Compound, Space group, System, Theory, Remark, Result
interstitial H near the interface of SiO2 on the polar faces of 4H-SiC (model 3), -, "5.0 Å into the amorphous SiO2 from interface 1, the Si face, (0001), of 4H-SiC against SiO2, bonded to 1 O at charge +1, bonded to 1 Si at charge -1", r²SCAN, one site in one model; shallow levels aren't counted, trap charge state in equilibrium with E_F at E_v of 4H-SiC 1 e; most stable charge state when E_F lies at the CBM of 4H-SiC -1 e
ordered Hf₀.₅Zr₀.₅O₂, Pc, "aluminum–fluorine defect pair (Al_Zr–F_O), polar orthorhombic phase, Hf and Zr in alternate (001) planes, charge +1, spin 1/2, on the O site with 2 Hf and 1 Zr at a mean 2.11 Å, about C1 symmetry, nucleus: Hf with 7 O at 2.05 to 2.29 Å, 3.64 Å from the atom with the most spin", HSE06, "a lower, rearranged state exists; the isotropic part lacks core polarization", A_iso(¹⁷⁷Hf) -3.96 MHz; ¹⁷⁷Hf dipolar HFC A_dip (A∥ = A_iso + 2A_dip) 0.33 MHz
ordered Mg₀.₅Zn₀.₅Se, P4̄m2, "bromine substituting for selenium (Br_Se), chemically ordered alloy", r2SCAN+rVV10 with HSE06 band edges, this method missed its lab check, highest stable defect charge state 1 e; lowest value of q among the stable charge states 0.00 e
Ru at the symmetric Σ9 (114)[11̄0] tilt GB in Cu (fcc), -, "on Cu sites, solute coverage 3.69 atoms/nm²", r²SCAN, a lower structure may exist, shortest Ru-Ru contact 2.53 Å; nearest-neighbor Ru-Cu distance (shortest) 2.67 Å; Bader charge on the ruthenium solute -0.14 e; change in grain boundary normal expansion with respect to the clean boundary 0.07 Å